Computed values

At the DFT (r2SCAN) level, ZnSnTeO₆ [P4₂nm] shows an electronic part of the relative permittivity at the r²SCAN level of 4.19.
At the hybrid DFT (HSE06) level, Cd2In6Sn2AsP9 [C2] shows a computed VBM–CBM gap of 1.1 eV.